Crystal, Space group, System, Method, Remark, Result
LiNbO3-type zinc metastannate, "R3c, No. 161", "Ru-for-Zn substitution (Ru(Zn)), 1 in 8", hybrid DFT (HSE06), doubtful: it includes the strain energy of another functional's geometry, substitution energy 2.59 eV
Al8PdTi2, "P4/mmm, No. 123", "Hf-for-Ti substitution (Hf(Ti)), 1 in 8", optB86b-vdW, -, density of states within about 0.4 eV of the Fermi level 0.482 states/eV per atom